Simulation summary

## Ni2Si (Pnma), Be migration by the vacancy mechanism, on Ni's site, paired with a vacancy of Ni, axes b < a < c
DFT (r2SCAN) results
beryllium Bader net charge in the minimum-energy state: 1.57 e
Be magnetic moment in the lowest-energy configuration: 0 μ_B
relaxation volume Ω_rel of the lowest-energy state: -5.7 Å³
shortest Be-Ni distance in the lowest-energy state: 2.28 angstrom
shortest Be-Si distance in the lowest-energy state: 2.42 angstrom

## cubic tungsten mononitride (Pm-3m), Be diffusing interstitially
DFT (r2SCAN) results
net Bader charge of the Be atom in the transition state: 1.54 e
local magnetic moment on Be in the transition state: 0 μ_B
relaxation volume ΔV_rel at the transition state: 8.3 Å³
minimum Be-N distance at the transition state: 1.97 angstrom
minimum Be-W distance at the transition state: 2.03 angstrom

## cubic RuTi (Pm-3m), vacancy-assisted Be migration, occupying the Ti lattice site, associated with a missing Ti atom
DFT (r2SCAN) results
beryllium Bader net charge in the minimum-energy state: 1.29 e
Be magnetic moment in the lowest-energy configuration: 0 μ_B
relaxation volume Ω_rel of the lowest-energy state: -12.2 Å³
shortest Be-Ru distance in the lowest-energy state: 2.64 angstrom
shortest Be-Ti distance in the lowest-energy state: 2.97 angstrom